DFT results

Within PET-MAD-S 1.6 (machine-learned potential), ordered Ga0.5Al0.5N in P3m1, #156 (+1.5% biaxial strain parallel to (0001)) is found to have an elastic strain energy of 6.775 meV per atom and a ⟨σ_∥⟩ (tension positive) of 6.432 GPa.

Cd4Se3S in P-43m (+1% biaxial strain in the (001) plane, other dimensions held) was studied in PBE, where its elastic strain energy equals 1.254 meV per atom and its ⟨σ_∥⟩ (tension positive) equals 0.955 GPa.

Li4 Nb3 Ti1 in Im-3m, #229 (-1% biaxial strain parallel to (111)) was studied in MACE-MPA-0 (machine-learned potential), where its elastic strain energy equals 1.427 meV per atom and its ⟨σ_∥⟩ (tension positive) equals -1.556 GPa.

Ga1 Nb1 O7 Sr3 in I4mm, #107 (-2% biaxial strain parallel to (001)) was studied in MACE-MPA-0 (machine-learned potential), where its elastic strain energy equals 6.875 meV per atom and its ⟨σ_∥⟩ (tension positive) equals -3.924 GPa.

rhombohedral Al4C3 in R-3m (+1.5% biaxial strain in the (11-20) plane) was studied in MACE-MPA-0+D3(BJ) (machine-learned potential), where its elastic strain energy equals 5.027 meV per atom and its ⟨σ_∥⟩ (tension positive) equals 4.625 GPa.

Within EAM (force field), Co2 Fe2 Ni1 in I4mm, #107 (+1.2% shear deformation between [110] and [001]) is found to have an elastic strain energy of 0.619 meV per atom and a τ_shear of 1.456 GPa.

Within LDA, Ga3Al2P5 in Cm (-3% uniaxial strain along [100], other dimensions held) is found to have an elastic strain energy of 10.38 meV per atom and a uniaxial stress (tension positive) of -5.551 GPa.

Within EAM (force field), Co1 Cu1 Fe1 Pd1 in Pmmm, #47 (+1.5% biaxial strain parallel to (001)) (remark: doubtful: it relaxed to a cell whose proportions differ from the given one's by over 8%) is found to have an elastic strain energy of 1.646 meV per atom and a ⟨σ_∥⟩ (tension positive) of 1.306 GPa.

Within RPBE+D3, cubic lanthanum aluminum oxide (-2% biaxial strain parallel to (111)) is found to have an elastic strain energy of 13.03 meV per atom and a ⟨σ_∥⟩ (tension positive) of -9.437 GPa.

Within Tersoff (force field), zinc-blende gallium(III) nitride (-1.2% biaxial strain parallel to (110)) is found to have an elastic strain energy of 4.048 meV per atom and a ⟨σ_∥⟩ (tension positive) of -4.800 GPa.

A sheet of Nb2SnMoS8 (+0.8% uniaxial strain along a shortest lattice vector) was studied in PET-OMat-S (machine-learned potential), where its elastic strain energy equals 0.343 meV per atom and its 2D uniaxial stress σ (positive in tension) equals 0.427 N/m.

Within PBE, ordered Mg0.5Zn0.5O in P4/mmm, #123 (-1.5% biaxial strain parallel to (100)) is found to have an elastic strain energy of 4.899 meV per atom and a ⟨σ_∥⟩ (tension positive) of -5.102 GPa.

Within PET-OMat-S (machine-learned potential), ordered Sn0.1Si0.4Ge0.5 in I-4, #82 (+2% uniaxial deformation along [100], cell otherwise fixed) is found to have an elastic strain energy of 3.282 meV per atom and a uniaxial stress (tension positive) of 2.259 GPa.

ordered ZnS0.6Se0.4 in R3m, #160 (+1.5% biaxial strain parallel to (10-10)) was studied in PBE, where its elastic strain energy equals 3.882 meV per atom and its ⟨σ_∥⟩ (tension positive) equals 1.790 GPa.

Within GFN1-xTB (tight binding), ordered InP0.75As0.25 in R3m, #160 (+2% equibiaxial strain in (0001), other strain components zero) is found to have an elastic strain energy of 9.317 meV per atom and a ⟨σ_∥⟩ (tension positive) of 2.661 GPa.

Within LDA, ordered HgCl0.5I0.5 in I4mm, #107 ([110] axis strained uniaxially by +2%) is found to have an elastic strain energy of 1.387 meV per atom and a uniaxial stress (tension positive) of 0.734 GPa.

Within PET-MAD-S 1.6+D3(BJ) (machine-learned potential), ordered Si0.5Ge2.5N4 in Pm, #6 (+2.25% shear deformation between [010] and [001]) is found to have an elastic strain energy of 1.435 meV per atom and a τ_shear of 1.730 GPa.

Au1 Cu2 Sn3 in Cm, #8 (-0.75% biaxial strain parallel to (001)) was studied in MACE-MPA-0 (machine-learned potential), where its elastic strain energy equals 0.649 meV per atom and its ⟨σ_∥⟩ (tension positive) equals -0.668 GPa.

As1 Ga1 In1 P1 in P3m1, #156 (+2.4% equibiaxial strain in (0001), other strain components zero) was studied in GFN1-xTB (tight binding), where its elastic strain energy equals 12.00 meV per atom and its ⟨σ_∥⟩ (tension positive) equals 3.098 GPa.

Within PET-OMAD-S (machine-learned potential), C2 N2 Ti3 V1 in R-3m, #166 ([0001] axis strained uniaxially by -1.6%) is found to have an elastic strain energy of 2.769 meV per atom and a uniaxial stress (tension positive) of -5.859 GPa.

zinc-blende CdS in F-43m (-1% uniaxial strain along [111]) was studied in AM05, where its elastic strain energy equals 0.513 meV per atom and its uniaxial stress (tension positive) equals -0.651 GPa.

Within PBE+D3(BJ), Cu1 O2 Sn1 in P4mm, #99 (-3.6% biaxial strain parallel to (001)) (remark: doubtful) is found to have an elastic strain energy of 28.23 meV per atom and a ⟨σ_∥⟩ (tension positive) of -8.576 GPa.

Within SevenNet-0 (machine-learned potential), Rh2NiCu2Al5 in C2/m (-0.8% uniaxial strain along [010]) is found to have an elastic strain energy of 0.288 meV per atom and a uniaxial stress (tension positive) of -0.828 GPa.

Li2TaNbO6 in R-3 (+1.6% biaxial strain in the (0001) plane) was studied in PBEsol, where its elastic strain energy equals 3.587 meV per atom and its ⟨σ_∥⟩ (tension positive) equals 3.757 GPa.

Within PET-OMat-S (machine-learned potential), Cu4 Ni1 Zn5 in P4/mmm, #123 (-1.6% biaxial strain parallel to (001)) is found to have an elastic strain energy of 1.189 meV per atom and a ⟨σ_∥⟩ (tension positive) of -0.868 GPa.

Mg1 O3 Zn2 in Cmc21, #36 (+1.5% biaxial strain parallel to (001)) was studied in rigid-ion Morse (force field), where its elastic strain energy equals 2.397 meV per atom and its ⟨σ_∥⟩ (tension positive) equals 2.046 GPa.

Within CHGNet 0.3.0 (machine-learned potential), Cd2Ta2O7 in Fd-3m (+3% biaxial strain in the (001) plane, other dimensions held) is found to have an elastic strain energy of 26.66 meV per atom and a ⟨σ_∥⟩ (tension positive) of 10.14 GPa.

A 2D sheet of Bi3 S2 Sb3 Se1 Te6 (biaxially strained in plane by -0.8%) was studied in PBE+D3(BJ), where its elastic strain energy equals 1.023 meV per atom and its average in-plane stress σ_2D (+ tensile, − compressive) equals -0.672 N/m.

Ir1 Ni3 Si4 in Pm, #6 (+1% biaxial strain parallel to (100)) was studied in PBE (remark: doubtful), where its elastic strain energy equals 1.600 meV per atom.

gallium(III) arsenide (-2% biaxial strain parallel to (110)) was studied in PBE+D3, where its elastic strain energy equals 8.608 meV per atom and its ⟨σ_∥⟩ (tension positive) equals -2.927 GPa.

Ag1 Lu1 P2 Zn1 in P3m1, #156 ([0001] axis strained uniaxially by +1%) was studied in SevenNet-0+D3(BJ) (machine-learned potential), where its elastic strain energy equals 0.501 meV per atom and its uniaxial stress (tension positive) equals 0.883 GPa.

Co1 Fe1 in P-3m1, #164 (-1.5% equibiaxial strain in (10-10), other strain components zero) was studied in EAM (force field), where its elastic strain energy equals 5.366 meV per atom and its ⟨σ_∥⟩ (tension positive) equals -5.363 GPa.